compound  case  method  remark  binding energy E_b of the rhodium 3d5/2 level with respect to the Fermi energy after calibration to one experimental line [eV]  Rh 3d5/2 CLS relative to the substrate component [eV]  initial-state term of ΔE_B(Rh 3d5/2) relative to the substrate line [eV]  screening component of the substrate-referenced rhodium 3d5/2 binding-energy shift [eV]
clean Rh(111) surface  surface Rh atom (bonded to 9 Rh, and to C of the adsorbate; 0.1 Å above the adsorbate-free surface's top heavy atom) beside reacted GaEt3 (split into C2H5Ga (on Rh) and 2 × C2H5 (on Rh)), surface coverage 1.01 nm⁻²  r2SCAN ΔSCF on r2SCAN+rVV10 geometries  its lab check passed, but had no case like this; other products may be lower  307.07  -0.15  -0.34  0.19